Task: estimate the RPBE on rescaled rev-vdW-DF2 geometries result for inward diffusion of H at the Ni/Si-terminated NiSi(010) surface (axes b < a < c, 1.7 H atoms/nm², from its most stable site up to 2.15 Å deep to that 2.15 to 4.3 Å deep) (remark: not checked against measurements).
Answer: zero-point-exclusive overall barrier height 0.35 eV